DFT results

Within PBE+U, Mg7Mn5O12 in P3m1 is found to have a maximum spin magnetic moment on a single atom of 4.590 μB.